Calculated properties

rev-vdW-DF2 predicts that O2* → 2 O* on EtCp-precovered Rh(111) (1.9 EtCp/nm²) (1.57 nm² cell) has a d(O–O) at the saddle point for the bond being cleaved of 1.65 Å, a magnitude of the TS imaginary frequency with the slab atoms held fixed of 398 cm^-1, a total net Bader charge of the adsorbed species in the TS geometry of -0.99 e and a ZPE correction to the forward barrier of -0.03 eV.